Simulation summary

According to LDA, Cl2Cr (Pnnm) has a Cr spin magnetic moment ms of 3.11 μ_B. Measurements on it find an ordered moment of 3.86 μB (distorted rutile, for Cr).
According to r²SCAN, Cr (Im-3m) has a Cr spin magnetic moment ms of 2.52 μ_B. Measurements on it find an ordered moment of 0.4 μB (for Cr, bulk).
At the BEEF-vdW level, B4Cr3 (Immm) shows a Cr spin magnetic moment ms of 0.00 μ_B.
At the revPBE level, C2Cr3 (Pnma) shows a Cr spin magnetic moment ms of 0.00 μ_B and a C spin magnetic moment ms of 0.00 μ_B.
According to r²SCAN+D4, pseudo-hollandite Cr5Se8Tl has a Cr spin magnetic moment ms of 2.93 μ_B.
At the B3LYP level, Cr2O3 (R-3c) shows a Cr spin magnetic moment ms of 2.42 μ_B. As measured, it has an ordered moment of 2.76 μB (for Cr, extrapolated to 0 K).
According to r²SCAN, ClCrO (Pmmn) has a Cr spin magnetic moment ms of 2.45 μ_B.
At the HSE06 level, orthorhombic C3Cr7 shows a Cr spin magnetic moment ms of 2.94 μ_B.